compound; case; functional; remark; q (E_VBM ≤ E_F ≤ E_CBM, In₀.₅Ga₀.₅As) [e]
V_O defect in the vicinity of the interface between Al₂O₃ and the As-terminated (001) surface of In₀.₅Ga₀.₅As; 2.1 Å into the amorphous Al2O3 from interface 2, the lower As-terminated (001) face of In0.5Ga0.5As against Al2O3, at a site bonded to 3 Al; HISS; "one site in one model; shallow levels aren't counted"; 0.00